{"formula": "Sr2IrO5", "sg": "Pnma, No. 62", "case": "neutral missing strontium atom, 4c site (0.02, 0.25, 0.21), under Sr-rich conditions", "xc": "r2SCAN meta-GGA", "remark": "Another defect let the crystal relax to a form that is 4 meV per atom lower, so the crystal is unstable at 0 K", "E_form [eV]": 8.2}
{"formula": "ordered GaSb0.75As0.25", "sg": "P-43m, No. 215", "case": "neutral missing arsenic atom, As-rich conditions", "xc": "r²SCAN+rVV10", "remark": "ends as Ga on As's site beside a vacancy of Ga", "E_form [eV]": 3.0}
{"formula": "Sr3AlSb3", "sg": "Cmce", "case": "neutral Al vacancy, Al-rich", "xc": "r²SCAN+rVV10", "E_form [eV]": 2.1}
{"formula": "high-temperature GeS2", "case": "neutral missing sulfur atom, 4e site (0.33, 0.24, 0.86), under S-rich conditions", "xc": "r²SCAN+rVV10", "E_form [eV]": 1.4}
{"formula": "KErW2O8", "sg": "C2/c, No. 15", "case": "neutral missing potassium atom, K-rich conditions", "xc": "r2SCAN meta-GGA", "E_form [eV]": 5.9}
{"formula": "CaTiN2", "sg": "Pmmn", "case": "neutral Ca vacancy, Ca-rich", "xc": "r2SCAN meta-GGA", "E_form [eV]": 5.9}
{"formula": "CaCTeO5", "sg": "Pbca, No. 61", "case": "neutral missing tellurium atom, Te-rich conditions", "xc": "r2SCAN meta-GGA", "E_form [eV]": 5.3}
{"formula": "V3O7", "sg": "C2/c, No. 15", "case": "neutral missing oxygen atom, 8f (0.1, 0.24, 0.59), under oxygen-rich growth conditions", "xc": "r²SCAN+U", "E_form [eV]": 2.2}